| Formula | Space group | System | Theory | Remark | Result |
|---|---|---|---|---|---|
| gaseous AsCl2(NEt2) | - | name: dichloro(diethylamino)arsine | ωB97M-V//ωB97X-D3(BJ) | - | N 2p character of the vertically ionized orbital 66 %; C 2p character of the vertically ionized orbital 10 %; H 1s character of the vertically ionized orbital 9 %; Cl 3p character of the vertically ionized orbital 9 %; root-mean-square orbital radius r_rms of the electron removed by vertical ionization 1.7 Å |
| low-density amorphous InGaZnO4 (4.75 g/cm³) | - | O atom (bonded to 1 Ga and 2 Zn at 1.82 to 1.94 Å), pristine, quenched model 8 | HSE06 on r2SCAN geometries | such values missed their lab check; a learned potential made the glass | ¹⁷O QCC (C_Q) 3.87 MHz |
| clean W(110) | - | S atom (bonded to H and C, and to 2 W of the surface) of intact adsorbed PhSH, surface coverage 0.88 nm⁻² | r2SCAN+rVV10 | at best metastable, as a reacted form is lower | r(S-H) 1.39 Å; r(S-C) 1.78 Å; distance from S to the nearest surface W atom 2.41 Å; longest S–W bond length to the surface 2.52 Å; height along the surface normal, measured from the adsorbate-free slab's topmost heavy atom 2.0 Å |
| Ga2O3 in the amorphous phase | - | O atom (bonded to 3 Ga; 2.62 Å from the defect) at an O vacancy (charge +2; the missing O was bonded to 3 Ga; nearest metals Ga at 1.9 Å, Ga at 2.1 Å, Ga at 2.3 Å, Ga at 3.0 Å and Ga at 3.1 Å) | LAK on r2SCAN geometries | such values missed their lab check; a learned potential made the glass; includes a lasting rearrangement of the glass | ¹⁷O QCC (C_Q) 5.58 MHz |
| reaction HiPr-amd* → iPr-amd* + H* on Co/Si-terminated CoSi2(110) | - | HiPr-amd: N,N'-diisopropylacetamidine, iPr-amd: N,N'-diisopropylacetamidinate | RPBE//rev-vdW-DF2 | the reactant is unbound in this method, so this means little | reaction barrier measured from the adsorbed reactant 0.50 eV |
| VS + S⁻ channel of DEA to gaseous VS2 | - | - | ωB97M-V//ωB97X-D3(BJ) | not checked against measurements; unsure, as CCSD(T) disagrees | reaction threshold energy from thermochemistry at 0 K 1.68 eV |
| amorphous Al2O3 surface with an OH density of 7.2 nm⁻² | - | reaction O-H* + AlMe3 → O-AlMe2* + CH4 (AlMe3 = trimethylaluminium) at a full inhibitor layer of acetic acid (bound by AcOH + OH* → C2H3O2* + H2O; 5.4 per nm²), simulation cell cross-section 1.11 nm² | rev-vdW-DF2//r2SCAN+rVV10 | not checked against measurements; from a constrained structure, not a true saddle; one patch of a glass that a learned potential made; the reference layer relaxed to a lower form; the slab has a lower form | transition-state level, with the zero of energy at the separated reactants 0.27 eV; activation energy Ea referenced to the adsorbed state 1.40 eV; change in transition-state energy on inhibition, inhibited minus uninhibited, most favourable site on each surface 1.58 eV |
| gas-phase reaction Ru(acac)2(CO)2 → Ru(acac)(CO)2 + acac | - | acac: acetylacetonate | a collision-limit estimate on r2SCAN-D4//PBE0-D3(BJ) with Lindemann falloff | not checked against measurements | log10 of the upper limit to the rate constant in s⁻¹ at 300 °C in 100 Pa of N2 -7.2 |
| wurtzite ZnO | P63mc | Ir on Zn's site, with the pure elements as reservoirs | HSE06 | a hybrid suits this metal reservoir poorly; not checked against measurements | E_form (EF at midgap) 4.36 eV; favoured charge state with the Fermi energy at the middle of the band gap 2 e; E_form at the VBM (q = +3) 1.08 eV; E_form at the VBM (q = +2) 1.82 eV; E_form at the VBM (q = +1) 3.35 eV; E_form at the VBM (q = 0) 5.64 eV |
| a single W adatom on bare InP(110) | - | - | r2SCAN+rVV10 | this method missed its lab check on barriers; the adatom is metastable, as it's lower once it enters or rearranges the surface; it may sink or react before it hops; it lies within the top layers, so is no ordinary adatom; assumes that the spin changes freely along the path | lowest-barrier direction's hop activation energy 1.082 eV |
| solid Ga2(C10H22N2O2)(Me)4 (C10H22N2O2 has SMILES CC(C)(C)N([O-])CCN([O-])C(C)(C)C) | - | C2/c molecular crystal with 2 formula units in the primitive unit cell | rev-vdW-DF2 | - | shortest intermolecular gallium–carbon contact distance 3.77 Å |
| reactant complex of the gas-phase oxidative addition Mo(CH2CHCH2)Cp(CO) + HI → MoH(CH2CHCH2)CpI(CO) | - | multiplicity: singlet | PBE0-D3(BJ)//ωB97X-D3(BJ) | not checked against measurements | ΔH_298 with respect to the isolated reactants -80.8 kJ mol⁻¹ |